Computed values

LaCoSi₃ (100) surface (I4mm), film thickness 8.3 Å by PET-OMat-S (machine-learned potential) => surface energy per unit area 1.18 J m-2
CaCu2SiS4 (I-42m), Pd substituting for Cu, 1 in 8 by r2SCAN => total spin moment per cell 1 Bohr magnetons, max. atomic spin moment ms 0.474 Bohr magnetons
AgAl₃In₂Se₈ (P4̄) by HSE06 => theoretical band gap 1.42 eV
InGa₅P₆ (R3), point defect Cd(In), substituted fraction x = 1/4 by r2SCAN => lattice parameter a 6.743 Å, c-axis lattice parameter 19.25 Å, doped-site bond distance d_avg, averaged over the 4 nearest neighbours 2.512 Å, relative change in volume per atom -0.174 %
chalcopyrite silver indium sulfide by r2SCANh => theoretical largest energy gap near the Fermi level 1.410 eV, theoretical highest occupied to lowest unoccupied eigenvalue gap 1.410 eV; vs measured: band gap 1.87 eV (chalcopyrite, direct)
B₄P₂AsSb (R3m), neutral point defect V(As), 72-atom supercell by r2SCAN => mean radial shift ⟨Δr⟩ of the defect's first neighbours (negative if inward) 0.142 Å, largest displacement of a host atom 0.149 Å
RbBS₂, (112̄0) slab, t ≈ 8 Å, outermost Rb atoms replaced with Na by r2SCAN => electron affinity χ 1.99 eV
Tl2MnGeCl6 (R-3), (10-10) surface, 8.3 Å film by PBEsol (remark: not the ground state) => net spin moment 0.50 μB per atom
Sr2MgZn4Si3 (P-4m2), neutral N interstitial, 30-atom cell by LDA => N(E) within ~0.4 eV of EF 0.269 states/eV per atom
Cs₂AgAuCl₂Br₄ (100) surface (I4/mmm), film thickness 7.5 Å by r2SCAN => valence band maximum below the vacuum level 6.46 eV
inverse Heusler Fe₂CoAl (110) surface, film thickness 6.0 Å by PBEsol => N(E) within ~0.2 eV of EF 0.935 states/eV per atom, spin polarisation near the Fermi level -44.12 %, max. atomic spin moment ms 2.580 Bohr magnetons
InSb3S6 (P21/m), sheet, 1 layer by MS0 => electron affinity χ 4.50 eV
In₅P₂Sb₃, (010) slab, ≈9-Å-thick layer with the outermost In substituted by Ga, indices in the ordered crystal's lattice basis by r2SCAN (remark: doubtful) => N(E) within ~0.2 eV of EF 0.485 states/eV per atom
Mg₂SeI₂ (R3̄m), freestanding sheet, N = 2 layers by r2SCAN+D3(BJ) => electron affinity χ 3.22 eV
AgCu2SbSe4 (I-42m), Mg substituting for Ag, 1 in 4 by r2SCAN+SOC => N(E) within ~0.4 eV of EF 0.272 states/eV per atom
TiPd₄Ni₃Ge₄ (001) surface (P4̄2m), film thickness 12.8 Å by PBEsol => N(E) within ~0.2 eV of EF 0.786 states/eV per atom, spin polarisation near the Fermi level 2.48 %, max. atomic spin moment ms 0.117 Bohr magnetons
Gd2O3, (0001) film, about 12 Å thick by HSEsol => theoretical band gap 5.17 eV
Hf₃Te₂ (I4/mmm), point defect Ta(Hf) (13-fold site), substituted fraction x = 1/15 by rev-vdW-DF2 (remark: doubtful: it includes the strain energy of another functional's geometry) => ΔE_sub 0.92 eV
Zn₄Al₃ (0001) surface (P6₃/m), film thickness 11.5 Å by HSEsol (remark: doubtful) => N(E) within ~0.2 eV of EF 0.310 states/eV per atom
Nb₂Se₃Te (P6̄m2), neutral point defect Te(Se) (site 1 of 3), 36-atom supercell by MGGAC => N(E) within ~0.4 eV of EF 0.756 states/eV per atom
Hf₄CuSi (P4/mcc) by LDA+U => N(E) within ~0.4 eV of EF 0.961 states/eV per atom
VNiSi (Pnma), (100) surface, 14.8 Å film by rev-vdW-DF2 => theoretical band gap 0.00 eV
KNa2PO3S (Cm) by HSE06 => theoretical largest energy gap near the Fermi level 5.430 eV, theoretical highest occupied to lowest unoccupied eigenvalue gap 5.430 eV
V₄Pd₄AgAu₃ (C2) by WC (remark: doubtful: the run may have ended in a false, metastable or unconverged electronic or spin state) => max. atomic spin moment ms 0.000 Bohr magnetons